[PBEsol on r2SCAN geometries] IrO2 in P42/mnm, No. 136, gold on the oxygen site, chemical potentials bounded by the elemental phases or spontaneous vacancy formation, competing compounds not considered (remark: not checked against measurements): solution energy (Ir-rich, Au from bulk Au) = 5.87 eV, solution energy (O-rich, Au from bulk Au) = 7.19 eV